Simulation summary

Compound  Case  Theory  Remark  Core-level C 1s binding-energy shift (relative to C bonded to 2 H, C and Si in gaseous APTES) [eV]
amorphous SiO₂ bearing 4.1 OH groups per square nanometer  C atom (in a molecule with no bond to the surface; bonded to 2 H, C and Si) of intact adsorbed (3-aminopropyl)triethoxysilane, coverage 0.69 × 10¹⁴ cm⁻²  PBEsol ΔSCF on r²SCAN+rVV10 geometries  not checked against measurements; one small patch, and a learned potential made the glass; the surface is metastable, as it has a lower form  0.55